Computed values

ordered Ba0.5Ca0.5N2 (C2), (001) plane strained biaxially by -1%; PET-OMat-S (machine-learned potential); frequency of the lowest Γ-point optical mode (negative values denote imaginary frequencies) 111.6 1/cm
Li2SrCaSb2 (P-3m1); PET-MAD-S 1.6 (machine-learned potential); formation energy -1.12 eV per atom